Simulation summary

magnesium oxide, oxygen vacancy next to a boron-for-magnesium substitution (V<sub>O</sub>–B<sub>Mg</sub>), charge +1, Cs symmetry, local vibrational mode: the 2nd highest of 2 / r2SCAN meta-GGA / fraction of the mode's kinetic energy localized on the defect's B atom 0.55 / fraction of the mode's kinetic energy on an O atom 1.43 Å from the defect's B (larger fraction of 2 such atoms) 0.20 / fractional contribution to the mode's kinetic energy from the smaller contributor of 2 oxygen atoms 1.43 Å from the defect's boron 0.20 / vibration angle of the defect's B atom from a ⟨111⟩ direction 11 °